Calculated properties

r²SCAN run on monoclinic AgGa(SeO4)2 (C2/m, #12) finished: rms displacement along one axis at 0 K (Ag) = 0.052 Å, rms displacement along one axis at 0 K (Ga) = 0.040 Å, rms displacement along one axis at 0 K (Se) = 0.036 Å, rms displacement along one axis at 0 K (O) = 0.064 Å
r2SCAN+U run on Ca2Ni3O8 (C2/m) finished: rms displacement along one axis at 0 K (Ca) = 0.045 Å, rms displacement along one axis at 0 K (Ni) = 0.033 Å, rms displacement along one axis at 0 K (O) = 0.052 Å